DFT results

formula	space group	method	result
MnRh2Zn	P4/mmm, #123	r2SCAN meta-GGA	electronic density of states at the Fermi level N(E_F) 0.64 per eV per atom
Ba4Bi3FeO12	Im-3m	HSE06 hybrid DFT	computed bandgap energy 0.00 eV